[RPBE on rescaled r²SCAN geometries] Mo (molybdenum) (#229), Cu_Mo + B_i defect complex, 108-site cell, d_pair = 2.05 Å, 2 host neighbors in common, CN(B–Mo) = 4 (remark: not checked against measurements; the interaction reaches far, so further shells and periodic images may matter): binding energy E_b (positive values indicate an attractive interaction) = -0.051 eV